{"compound": "AlP1−xSbx (x = 0.125)/MgS1−xTex (x = 0.125) interface, pseudomorphic on GaAs(110)", "method": "HSE06 + spin-orbit coupling", "valence band step from the second layer to the first layer [eV]": 1.346, "calculated band gap of the first layer [eV]": 1.683, "calculated band gap of the second layer [eV]": 3.440}
{"compound": "lanthanum scandate/BaxSr1−xTiO3 (x = 0.5) interface, pseudomorphic on Ba0.5Sr0.5TiO3(001)", "method": "a dielectric-dependent hybrid + spin-orbit coupling", "valence band step from the second layer to the first layer [eV]": -0.218, "calculated band gap of the first layer [eV]": 6.211, "calculated band gap of the second layer [eV]": 3.286}
{"compound": "β-Al0.25In0.25Ga1.5O3/β-Ga2O3 interface, pseudomorphic on β-Al0.25In0.25Ga1.5O3(001)", "method": "a dielectric-dependent hybrid + spin-orbit coupling", "remark": "this method failed a lab check: barrier for holes", "valence band step from the second layer to the first layer [eV]": 0.006}
{"compound": "yttrium indium oxide/BaxSr1−xTiO3 (x = 0.5) interface, pseudomorphic on Ba0.5Sr0.5TiO3(001)", "method": "a dielectric-dependent hybrid + spin-orbit coupling", "valence band step from the second layer to the first layer [eV]": -0.215, "calculated band gap of the first layer [eV]": 4.871, "calculated band gap of the second layer [eV]": 3.286}
{"compound": "aluminum nitride/AlxGa1−xN (x = 0.5) interface, pseudomorphic on Al0.8125Ga0.1875N(0001)", "method": "HSE06 + spin-orbit coupling", "remark": "this method failed a lab check: barrier for holes", "valence band step from the second layer to the first layer [eV]": -0.375}
{"compound": "lanthanum yttrium oxide/BaxPb1−xHfO3 (x = 0.5) interface, pseudomorphic on LaYO3(001)", "method": "a dielectric-dependent hybrid + spin-orbit coupling", "valence band step from the second layer to the first layer [eV]": -0.153, "calculated band gap of the first layer [eV]": 6.857, "calculated band gap of the second layer [eV]": 4.576}
{"compound": "BiScO3/Sr0.5Pb0.5Zr0.25Ti0.75O3 on BiScO3(001)", "method": "a dielectric-dependent hybrid + spin-orbit coupling", "valence band step from the second layer to the first layer [eV]": -0.055, "calculated band gap of the first layer [eV]": 3.488, "calculated band gap of the second layer [eV]": 2.667}
{"compound": "Si1−xGex (x = 0.96875)/ZnSe1−xTex (x = 0.1875) interface, pseudomorphic on Ge(110)", "method": "HSE06 + spin-orbit coupling", "valence band step from the second layer to the first layer [eV]": 1.160, "calculated band gap of the first layer [eV]": 0.724, "calculated band gap of the second layer [eV]": 2.020}